AlPO4 [P32] / DD-RSH-CAM / calculated minimum direct energy gap less the fundamental gap with the dielectric-dependent range-separated hybrid DD-RSH-CAM: 0.00 eV